formula; symmetry; system; method; remark; result
C5FeO5; C2/c; at 2 GPa; r2SCAN0; -; calculated smallest valence-to-conduction band gap at the same k-point 5.759 eV
NiRuF6; P312; -2% uniaxial strain along [1-100]; PBEsol; -; volume 11 Å^3/atom
niobium molybdenum chromium nitride (NbMoCr2N2); P4mm; -; r²SCAN; -; mean density of states in a window of roughly ±0.2 eV centred on EF 0.386 states/eV per atom
intermetallic FePtPd3Mn3; Pmm2; -; r²SCAN; not the ground state; "mean density of states in a window of roughly ±0.2 eV centred on EF 0.548 states/eV per atom; spin polarization near the Fermi level -47.92 %; highest spin magnetic moment among all atomic sites 4.085 μB"
tetragonal CaTiO3; -; -0.75% uniaxial strain along [001]; PBEsol; doubtful; conduction-band effective mass 0.74 m0
intermetallic V3Mo4; I4/mmm; +1.5% biaxial strain in the (110) plane, other dimensions held; r²SCAN; -; "mean density of states in a window of roughly ±0.2 eV centred on EF 0.625 states/eV per atom; strain energy 10.42 meV/atom; average in-plane stress (tensile positive) 7.462 GPa"
platinum palladium arsenide (PtPd5As); P4/mmm; +1.5% biaxial strain in the (001) plane; HSE06; -; mean density of states in a window of roughly ±0.2 eV centred on EF 0.369 states/eV per atom
TaTi2; P63/mmc; -; MACE-MPA-0 (machine-learned potential); doubtful: it relaxed to a cell whose proportions differ from the given one's by over 8%; volume 17 Å^3/atom